| Compound | Space group | Case | Functional | Remark | Result |
|---|---|---|---|---|---|
| orthorhombic ZrTa₂C₃ (010) | Immm | - | DFT (r2SCAN) | - | energy of fluorine adsorption with the regularized-restored SCAN (r²SCAN) functional -1.567 eV |
| β-SiC | - | boron atom occupying a silicon lattice site (B(Si)) | a hydrogen-like model (on r2SCAN's band mass) | a hydrogen-like estimate | depth of the defect's deepest level from the nearer band edge 0.18 eV; acceptor energy level EA measured from the top of the valence band 0.18 eV |